harmonic transition-state theory on optB88-vdW//rev-vdW-DF2 run on the reaction SiClI3* → SiI3* + Cl* on Si-terminated MnP-type RhSi(011) (axes b < a < c) (remark: the same calculation in rev-vdW-DF2 missed its lab check on barriers; the path may rise further; only an estimate, as no saddle converged; a reactant or product has no intact minimum) finished: log10 kf(200 °C) in s⁻¹ = 11.4, log10 kf(300 °C) in s⁻¹ = 11.6, log10 kf(400 °C) in s⁻¹ = 11.7, log10 of the reactive uptake coefficient per gas-surface collision at T = 300 °C = 0.0
ωB97M-V/C-PCM//B3LYP-D4 run on hydrolytic Si–O cleavage facilitated by aqueous F⁻ in a Si(OSiH3)2(OH)-OSiH3 cluster representing SiO2, 3 further explicit waters, etchant at 1 mol/L, an alternative to the lowest path found, associative path (remark: this method missed its lab check) finished: Gibbs free energy barrier at 25 °C (largest rise from the reactants or any preceding minimum) = 76.9 kJ/mol
G0W0 from r2SCAN + r2SCAN+rVV10 relaxation energies run on alpha-arsenic triselenide, selenium-site silicon, on the 4e site with 2 As neighbours at a mean 2.43 Å (remark: a charge may not be stable; not converged with the cell's size; not checked against measurements) finished: (+/0) level relative to the valence band maximum = 0.76 eV
rev-vdW-DF2 run on adsorbed SiBr4 on the NH-terminated TiN(111) surface, with NH groups occupying all of the next N positions, coverage 1.08 per nm², intact (remark: not checked against measurements; an idealized termination) finished: adsorption energy, defined as E(adsorbate/surface) − E(surface) − E(free adsorbate) = -0.46 eV
RPBE//r2SCAN+rVV10 run on α-cristobalite SiO2(101) slab terminated by 4.9 single Si–OH groups per nm² of surface, etch step (*O)3Sn(OH) + HF(g) + H2O(g) → (*O)3SnF + H2O(g) + H2O(g) (HF replacing OH, with H2O as the proton's relay; Sn in place of the reacting Si atom), 1.63 nm² cell (remark: r2SCAN+rVV10 missed its lab check on barriers; a barrierless path may exist; a higher saddle may lie on the way; a lower adsorbed state, with the proton already passed, may exist; the saddle covers only a later part of the step) finished: activation energy from the adsorbed state = 0.20 eV, overall barrier height (greatest energy of any state above any preceding one, desorption steps included) = 0.62 eV
scalar-relativistic r2SCAN run on Li + N system (two neutral atoms in free space), lowest electronic state found, the interaction energy over the bare nuclei's repulsion (remark: not checked against measurements) finished: screening function χ at an internuclear separation of 1.2 Å = 0.00801, screening function χ at an internuclear separation of 1.3 Å = 0.00189, screening function χ at an internuclear separation of 1.4 Å = -0.00243, screening function χ at an internuclear separation of 1.5 Å = -0.00533
ωB97M-V//ωB97X-D3(BJ) run on the gas-phase reaction CH3CH2SH + Si(CH3)(OSiH3)3 → CH4 + Si(OSiH3)3(SCH2CH3), second reactant: a molecular model of a methyl; surface modeled: a low-k organosilicate (remark: not checked against measurements) finished: enthalpy of the singlet transition state relative to the separated reactants at 298 K = 226.7 kJ/mol
rev-vdW-DF2 run on P2 adsorbed on Ir(111) (remark: this method missed its lab check) finished: ΔE_form (ref. PH3(g) and H2(g)) = -3.53 eV
RPBE//rev-vdW-DF2 run on dissociation of adsorbed N2H4 into 2 adsorbed NH2 on Mo(110) at an O precoverage of 8.0 nm⁻², 1.12 nm² cell (remark: any barrier to entering the layer is left out) finished: apparent activation energy relative to the gas-phase reactant = -0.20 eV
HSE06 on r2SCAN geometries run on amorphous In-Ga-Zn oxide (In:Ga:Zn = 2:1:3), In atom (bonded to 5 O; to 6 O without the defect; 2.38 Å from the defect) at an O vacancy (charge +2; the missing O was bonded to 1 In and 2 Zn; nearest metals Zn at 2.2 Å, Zn at 2.3 Å, In at 2.4 Å, Zn at 3.1 Å and In at 3.1 Å) (remark: such values missed their lab check, which had only other elements; a learned potential made the glass) finished: quadrupole coupling constant C_Q of ¹¹⁵In = -342 MHz
HSE06 run on Σ51 (551)[1-10] symmetric tilt grain boundary in diamond-cubic Si (remark: not checked against measurements) finished: W_sep (work of separation) = 3.04 J/m^2
LDA run on anatase-phase TiO2 with 2 Lu substituted for Ti and 1 O atom removed in a cell of 12 formula units, lowest arrangement found, stress-free, space group P1 (remark: not checked against measurements; 4f levels left out) finished: computed VBM–CBM gap = 2.7 eV
r2SCAN with semicore states run on amorphous 2:1:2 indium-gallium-zinc oxide, Zn atom (bonded to 4 O at 1.90 to 2.01 Å), defect-free, quenched sample 1 (remark: such values missed their lab check; a learned potential made the glass) finished: ⁶⁷Zn quadrupole coupling constant (C_Q) = -22.2 MHz
ωB97M-V//ωB97X-D3(BJ) run on gaseous IrO(OH), name: hydroxooxoiridium finished: spin multiplicity of the ground state = 1
r2SCAN-D4//rev-vdW-DF2 run on Cr(C6H6)2 crystal, molecular crystal, space group Pa-3, 4 formula units per primitive cell (remark: the same calculation in rev-vdW-DF2 missed its lab check on differences between like compounds; melting and decomposition are ignored; this method overstates metal-organics' vapor pressures, on average over tenfold) finished: log10 vapour pressure (Pa) at 25 °C = -0.6, log10 vapour pressure (Pa) at 75 °C = 1.5, log10 vapour pressure (Pa) at 125 °C = 3.0, log10 vapour pressure (Pa) at 175 °C = 4.2, temperature at which the vapour pressure of the solid reaches 1 Torr = 368 K
scalar-relativistic LDA run on H + V system (two neutral atoms in free space), lowest electronic state found, relative to the separate atoms (remark: not checked against measurements) finished: E_int at R = 0.25 Å = 379.3 eV, E_int at R = 0.3 Å = 257.7 eV, E_int at R = 0.35 Å = 178.7 eV, E_int at R = 0.4 Å = 126.1 eV, E_int at R = 0.45 Å = 90.51 eV, E_int at R = 0.5 Å = 66.08 eV
ωB97M-V//ωB97X-D3(BJ) run on homogeneous gas reaction in which AlCl3 and Si2H6 swap ligands to yield AlHCl2 and SiH3SiH2Cl finished: Eckart tunnelling factor κ at 100 °C for the highest TS = 1, Eckart tunnelling factor κ at 200 °C for the highest TS = 1, Eckart tunnelling factor κ at 300 °C for the highest TS = 1, Eckart tunnelling factor κ at 400 °C for the highest TS = 1
unimolecular rate theory on ωB97M(2)//PBE0-D3(BJ) run on gaseous BCl3, 10 Pa in 100 Pa of N2 (remark: the same calculation in ωB97M-V missed its lab check on main-group rates) finished: log10 of the upper limit to the total single-step unimolecular decomposition rate in s⁻¹ at 100 °C = -55.4, log10 of the upper limit to the total single-step unimolecular decomposition rate in s⁻¹ at 200 °C = -41.0, log10 of the upper limit to the total single-step unimolecular decomposition rate in s⁻¹ at 300 °C = -31.6, log10 of the upper limit to the total single-step unimolecular decomposition rate in s⁻¹ at 400 °C = -25.1
HSE06 ΔSCF on r2SCAN+rVV10 geometries run on clean monoclinic ZrO2(-111) slab, surface Zr atom (bonded to 6 O, and to Cl of the adsorbate; 1.3 Å below the adsorbate-free surface's top heavy atom; one of 3 alike) beside reacted SiH2Cl2 (split into ClH2Si (on O and Zr) and Cl (on Zr)), coverage 0.75 per nm² (remark: its lab check passed, but had no case like this; other products may be lower; less sure for a transition metal in a compound) finished: Zr 3d5/2 BE shift from the substrate signal = 0.07 eV
r2SCAN run on amorphous Ga-Zn-O with Ga:Zn = 1:1, Ga atom (with a share of the trapped electrons; neighbours O at 1.86, 1.87 and 2.01 Å; nearest metal Ga at 2.38 Å; 4.33 Å from the defect) at an O vacancy holding one H (charge -1; as H on metal; the missing O was bonded to 3 Ga; nearest metals Ga at 1.8 Å, Ga at 1.9 Å, Ga at 2.3 Å, Zn at 3.1 Å and Zn at 3.2 Å) (remark: such values missed their lab check; a learned potential made the glass; metals trap two of the electrons, and in HSE06 such forms are almost never as stable as charge +1; the sign means little, as η is near 1) finished: quadrupole interaction constant C_Q of the ⁷¹Ga nucleus = 29.4 MHz, electric field gradient asymmetry parameter = 0.87
harmonic transition-state theory on r2SCAN+rVV10//rev-vdW-DF2 run on the reaction C2H2* → 2 CH* on Rh(111) precovered with 15.9 Zn per nm², 1.01 nm² cell (remark: the same calculation in rev-vdW-DF2 missed its lab check on clean surfaces' barriers; the saddle has no imaginary mode on a rigid slab; the slab's lower magnetic state isn't used) finished: log10 kf(200 °C) in s⁻¹ = -11.4, log10 kf(300 °C) in s⁻¹ = -7.2, log10 kf(400 °C) in s⁻¹ = -4.2, 300 °C reverse rate constant per site at unit coverages, log10(k/s⁻¹) = 10.4, log10 of the reactive uptake coefficient per gas-surface collision at T = 300 °C = -15.9
PBEsol run on Co substitutionals on Si sites at the (011) TB in C54 TiSi2, 3.53 solute atoms per nm², with a the shortest axis and c the longest (remark: the functionals differ on the solute's moment) finished: magnetic moment at the Co solute site = 0.08 μ_B
r2SCAN-D4//ωB97X-D3(BJ) run on the gas-phase dissociative ionization e⁻ + CrCl2 → CrCl⁺ + Cl + 2 e⁻ (remark: not checked against measurements) finished: thermochemical threshold at 0 K = 12.29 eV
r2SCAN+rVV10 run on hydroxyl-covered (0001) face of alpha-Al2O3 bearing 15.3 bridged OH groups per square nanometre, C atom (in CH3O3S; bonded to 3 H and S) of the adsorbed product of the step OH* + MeSO3H → O3SMe* + H2O, coverage 0.73 per nm² (remark: the product may have lower forms) finished: C-H bond distance = 1.09 Å, C-S bond distance = 1.76 Å, height above the topmost non-hydrogen atom of the adsorbate-free surface = 2.5 Å
LAK on r2SCAN geometries run on amorphous InGaZnO4, O atom (bonded to 1 In and 3 Zn; 3.15 Å from the defect) at an O vacancy (charge +2; the missing O was bonded to 3 In; nearest metals In at 2.1 Å, In at 2.2 Å, In at 2.2 Å, Zn at 3.0 Å and In at 3.2 Å) (remark: such values missed their lab check; a learned potential made the glass) finished: ¹⁷O quadrupolar coupling constant C_Q = -1.20 MHz
RPBE//rev-vdW-DF2 run on Co(C2H4)_ads → Co_ads + C2H4_ads on cobalt (0001) (remark: this method puts whole depositions too far uphill) finished: reaction energy for separately adsorbed reactants and products = 0.51 eV
HSE06+rVV10 on r2SCAN+rVV10 geometries run on individual Pt atom on a free-standing 1H-MoTe2 monolayer in which O occupies one Te site of the upper Te plane (remark: not checked against measurements) finished: penetration barrier through the sheet from the most stable site = 1.51 eV
HSE06 run on O-deficient site (V_O) with 2 H added, close to the a-Al2O3/a-InGa3Zn2O8 interface, 5.2 Å into the amorphous Al2O3 from interface 1 (remark: one site in one model) finished: net spin moment, q = 0 = 0.00 μ_B
scalar-relativistic r2SCAN run on Ta + Tl system (two neutral atoms in free space), lowest electronic state found, head-on collision, by centre-of-mass energy (remark: not checked against measurements; lacks spin-orbit coupling, which matters here) finished: distance of closest approach r0 at E = 1 eV = 2.172 Å, distance of closest approach r0 at E = 3 eV = 2.052 Å, distance of closest approach r0 at E = 10 eV = 1.830 Å, distance of closest approach r0 at E = 30 eV = 1.571 Å, distance of closest approach r0 at E = 100 eV = 1.276 Å
rev-vdW-DF2 with spin-orbit coupling run on antiparallel bilayer of GaSe in AbbA CbbC stacking, sites lettered from the bottom, anions in capitals (remark: not checked against measurements) finished: computed VBM–CBM gap = 1.3 eV
LAK on r2SCAN geometries run on Nb-substituted In2O3 (Ia-3, 6.25% of the In sublattice, dopant concentration 1.9×10²¹ cm⁻³), periodic array of neutral dopants, site beside 6 O, at the undoped r2SCAN lattice, site symmetry 2, no spin-orbit coupling (remark: not checked against measurements; another form is close in energy, and other methods may prefer it) finished: total spin moment per impurity = 0.99 μ_B, site-projected magnetic moment of Nb = 0.74 μ_B, mag. moment on the atoms bonded to Nb = -0.01 μ_B
r2SCAN ΔSCF on HSE06 geometries run on Si3N4 on GaN(1-100), N atom (bonded to 1 Si at 1.80 Å and 3 Ga at 1.95 to 1.99 Å; 0.7 Å into the GaN from the interface) in a stack (remark: atoms' shifts narrowly missed their lab check; one small model of the interface) finished: nitrogen 1s binding energy minus its average over the interior of the GaN = 0.40 eV